According to DFT-r2SCAN, AlY3O6 in Cmc21 has an isochoric specific heat at 298 K of 0.486 J/(g K).